Simulation summary

Formula, Case, Functional, Remark, Result
C2H4 adsorbed on CH-precovered Ir(111) with 7.8 CH per nm², A = 1.03 nm², RPBE//rev-vdW-DF2, the same calculation in rev-vdW-DF2 missed its lab check on clean surfaces, "adsorption energy, with more negative values meaning stronger binding 0.05 eV; shift in adsorption energy vs. the clean surface (positive if weaker) 0.66 eV"
atomic Cl adsorbed on Si-terminated tetragonal MoSi2(112) precovered with 4.0 N(CH3)2 per nm², A = 1.24 nm², optB88-vdW//rev-vdW-DF2, the same calculation in rev-vdW-DF2 missed its lab check on clean surfaces, "adsorption energy, with more negative values meaning stronger binding -3.62 eV; shift in adsorption energy vs. the clean surface (positive if weaker) 0.14 eV"
Al(hfac)(CH3)2 adsorbed on Ru(0001), hfac: hexafluoroacetylacetonate, r2SCAN+rVV10//rev-vdW-DF2, "the same calculation in rev-vdW-DF2 missed its lab check; some starts fell apart, so it may be short-lived", "adsorption energy, with more negative values meaning stronger binding -3.51 eV; formation energy (reference states: Al(s), CH4(g), H2O(g), HF(g), H2(g)) 6.46 eV"
CH3CH2OH adsorbed on Mo(110) precovered with 1.8 CH2CHCHCH2 per nm², 1.12 nm² cell, RPBE//rev-vdW-DF2, the same calculation in rev-vdW-DF2 missed its lab check on clean surfaces, "adsorption energy, with more negative values meaning stronger binding 0.04 eV; shift in adsorption energy vs. the clean surface (positive if weaker) 0.18 eV"
CH3/Rh(111) with 1.9 acac nm⁻² preadsorbed, "1.57 nm² cell, acac: acetylacetonate", RPBE//rev-vdW-DF2, the same calculation in rev-vdW-DF2 missed its lab check on clean surfaces, "adsorption energy, with more negative values meaning stronger binding -1.37 eV"
"AlMe3 adsorbed on hydroxylated monoclinic HfO2(-111), with 2.3 terminal OH and 2.3 bridging OH per nm²", "adsorbed as the whole molecule, 0.76 per square nanometre", HSE06-D3//r2SCAN+rVV10, "not checked against measurements; counts from the monomer, though the vapour can be largely dimers", E_ad (negative values indicate attraction to the surface) -2.23 eV
"SiHMe3 adsorbed on TiN(111), with a full layer of O in the places of the next N, and H on one O in three", "adsorbed as the whole molecule, 1.08 per square nanometre", rev-vdW-DF2, not checked against measurements; an idealized termination, E_ad (negative values indicate attraction to the surface) -0.45 eV
adsorbed H2S on amorphous SiO2 at an OH coverage of 4.1 groups per nm², "adsorbed as the whole molecule, 0.69 per square nanometre", rev-vdW-DF2//r2SCAN+rVV10, "the same calculation in r2SCAN+rVV10 missed its lab check; one small patch, and a learned potential made the glass; the surface is metastable, as it has a lower form", E_ad (negative values indicate attraction to the surface) -0.50 eV